Simulation summary

| compound | case | method | remark | energy difference between final and initial states, E_f − E_i [eV] |
|---|---|---|---|---|
| a Si dangling bond (backed by one Ge, one O and one Si) near the interface of HfO2/SiO2 on Si0.5Ge0.5(001) strained to Si | 0.7 Å into the Si0.5Ge0.5 from interface 1, the upper (001) face of Si0.5Ge0.5 against SiO2, total charge 0, reaction: Si• + NH3 → Si-NH2 + H | HSE06 hybrid DFT | one path at one site in one model; the molecule starts bonded to another atom; the released atom ends up bonded, not free; not checked against measurements | 1.40 |
| near-interface O vacancy in the La-doped HfO2/SiO2/Si(001) gate stack | 1.8 Å into the amorphous HfO2 from interface 2, the first interface of SiO2 with HfO2, total charge 0, reaction: among the atoms of the O vacancy + H2, a step that breaks La-H, Hf-H and Hf-H and forms La-H, Hf-H and Hf-H | r2SCAN meta-GGA | one path at one site in one model; not checked against measurements | 0.00 |
| threefold-coordinated Si atom with one dangling bond and three O neighbours, near the interface between SiO2 and Si(001) | 3.1 Å into the amorphous SiO2 from interface 1, total charge 0, reaction: Si-Cl + H2O → Si-OH + HCl | r²SCAN+rVV10 | one path at one site in one model; the reactants have a lower arrangement; the products have a lower arrangement; not checked against measurements | -0.61 |
| threefold-coordinated As with a dangling bond (bonded to three Ga) near the HfO2/GaAs(110) interface | 1.2 Å into the GaAs from interface 2, the lower (110) face of GaAs against HfO2, total charge 0, reaction: As• + NH3 → As-NH2 + H | RPBE | one path at one site in one model; the released atom ends up bonded, not free; not checked against measurements | 1.72 |
| Ge dangling bond with two Ge and one O back bonds near the Ge(001)/HfO2 interface | 0.4 Å into the Ge from interface 2, the lower (001) face of Ge against HfO2, total charge 0, reaction: Ge-H + H′2 → Ge-H′ + HH′ | HSE06 hybrid DFT | one path at one site in one model; an end point may not be fully relaxed; the path dips below its start; not checked against measurements | 0.00 |
| threefold-coordinated As with a dangling bond, bonded to one As, one Ga and one In, near the interface of Al2O3 on the As-terminated In0.5Ga0.5As(001) surface | 1.4 Å into the In0.5Ga0.5As from interface 2, the lower As-terminated (001) face of In0.5Ga0.5As against Al2O3, total charge 0, reaction: among the atoms of As• + H2S, a step that forms As-S | HSE06 hybrid DFT | one path at one site in one model; the start was held apart, and is no minimum; not checked against measurements | -0.32 |